ωB97X-D3(BJ) predicts that gaseous La(OH)(OiPr)2 (name: hydroxodiisopropoxolanthanum) has a zero-point energy of 5.648 eV.
RPBE on r2SCAN geometries predicts that Pt substituting for Ru in amorphous Ru50Zr50 (averaged over sites) (remark: the same calculation in r2SCAN missed its lab check; a learned potential made the glass; sites were chosen for an easy hop of the host's atom) has an activation energy offset from ruthenium self-diffusion by vacancy hopping (migration energy difference minus vacancy binding energy) of -0.10 eV.
PBEsol ΔSCF on r2SCAN+rVV10 geometries gives a Si atom (bonded to 4 F) of intact adsorbed SiF4 on fluorinated monoclinic HfO2(-111), with 18.3 F per nm² (coverage 0.76 per nm²) (remark: not checked against measurements; the surface is metastable, as it has a lower form) an EB(Si 2p3/2) − EB(Si 2p3/2 of Si bonded to 4 F in gas-phase SiF4) of -0.37 eV.
HSE06 hybrid DFT predicts that a Mg_Hf-V_O pair in HfZrO4 (Pc) (at an O site coordinated by 2 Hf and 1 Zr (mean distance 2.11 Å), magnetic moment 0 μB in charge state +2 and 1 μB in charge state +1) (remark: one charge is never the lowest (negative U); one vibration describes it poorly; the host also self-traps holes; such barriers missed their lab check, and real ones can be far lower) has a ΔEb for hole capture, q = +1 (classical, from potential energy curves along the configuration coordinate) of 0.56 eV.
r2SCAN meta-GGA predicts that an O atom (bonded to 1 Ga and 2 Zn; 3.61 Å from the defect) at an O vacancy holding one H (charge +1; as H on metal; the missing O was bonded to 2 In and 2 Zn; nearest metals Zn at 1.9 Å, In at 2.0 Å, Zn at 2.3 Å, In at 2.4 Å and Ga at 3.4 Å) in amorphous phase of InGaZnO4 (3 K/ps quench) (remark: not checked against measurements; a learned potential made the glass; without the cell's charged background, about 0.2 eV higher per unit of positive charge; with the core hole its sign may differ) has an initial-state chemical shift of the O 1s binding energy from its mean in the defect-free film of -0.23 eV and an initial-state ΔBE(O 1s) vs. the same atom without the defect of 0.00 eV.
r2SCAN meta-GGA predicts that a C_Ge-Ga_Ge pair in Ge (exp. lattice, q = -1, C3v) has an average C–Ge bond length (3 bonds of the defect C, 64-site supercell, single k-point) of 2.088 angstrom and a total spin magnetic moment of 0 μ_B.
DD-PBE0 on HSE06 geometries gives Zr on Y's site in cubic Y2O3 (Ia-3) (charge 0, spin 1/2, on the Y site with 6 O at a mean 2.28 Å, about C3 symmetry) a summed spin population Σρ(O) of 0.35 electrons, a summed spin population Σρ(Y) of 0.17 electrons and a summed spin population Σρ(Zr) of 0.47 electrons.
r2SCAN+rVV10 predicts that the band of the Si-H stretch of SiH bonded to three Mo (one mode per cell) at the reacting site before the step SiH3* → SiH2* + H* (earlier: SiH4 dissociates at its bond to H) on adsorbate-free Mo(110) (computational cell 1.1 nm² in area) has a bond length averaged over the stretching bonds of 1.484 angstrom and a bond-parallel Cartesian force constant k∥ between the two bonded atoms of 16.8 eV/Å².